| Formula | Space group | System | Method | WF [eV] |
|---|---|---|---|---|
| Sc2Au | Pnma | (001) surface | r2SCAN | 3.02 |
| orthorhombic ruthenium diboride (1 0 0) | - | - | r2SCAN+rVV10 | 5.20 |
| La2SbTe (1 1 0) | P4/mmm | - | r2SCAN+rVV10 | 3.05 |
| Heusler Cu2HfAl (3 3 1) | Fm-3m | - | r2SCAN+rVV10 | 4.13 |
| CsCl-type ScAu (2 2 1) | - | - | r2SCAN | 3.40 |
| Y2SbSe | P4/mmm | (110) surface | r2SCAN+rVV10 | 3.17 |
| orthorhombic OsB2 | Pmmn | (100) surface | r2SCAN+rVV10 | 5.30 |
| CuAl2-type dimolybdenum boride (1 1 2) | - | - | r2SCAN+rVV10 | 3.98 |